| crystal | method | remark | formation energy when neutral (from fcc Ni, bcc Mo and α-S) [eV] |
|---|---|---|---|
| Ni_Mo-V_S defect pair in a free-standing 2H-MoS<sub>2</sub> monolayer | rev-vdW-DF2 | not checked against measurements | 5.49 |